## Cs2HPO4·2H2O [P21/c]
r²SCAN results
remark: without LO-TO splitting
maximum zone-center phonon frequency (no LO-TO splitting): 3451 cm^-1

## Sr2Ga2SiO7 [P21]
r²SCAN results
c_v at 298 K: 0.486 kJ/(kg K)